Formula	Space group	Case	Theory	Lattice strain perpendicular to the (110) planes [%]
AgLaPbSb	No. 129	+4.5% biaxial strain in the (110) plane	DFT-PBE	-3.194
tetragonal BaTiO3	P4mm	+2% biaxial strain in the (110) plane	DFT-PBE	-0.909
O$_4$SiSn	No. 82	+0.5% biaxial strain in the (110) plane	DFT-PBEsol	-0.386
BaHf$_2$O$_6$Sr	No. 123	+3% biaxial strain in the (110) plane	DFT-PBEsol	-1.959